Computed values

1. Co<sub>5</sub>Pd (P-6m2), -2.4% biaxial strain in the (11-20) plane: PBE total magnetic moment per atom 1.43 Bohr magnetons per atom